Compound; Space group; System; Method; Electron affinity (EA) [eV]
PbGeS3; P21/c; two-dimensional crystal, 1 layer thick; PBE; 3.43